Simulation summary

Sc₂CuAgS₄ (space group I4̄2m) was studied in SevenNet-l3i5 (machine-learned potential) (remark: without LO-TO splitting), where its highest zone-center phonon equals 295 cm⁻¹.